SnAgAu2 in #59 / r²SCAN / interband ε2 (0.5 eV): 54 / interband ε2 (0.75 eV): 40 / interband ε2 (1 eV): 43 / interband ε2 (1.25 eV): 44 / interband ε2 (1.5 eV): 39 / interband ε2 (2 eV): 26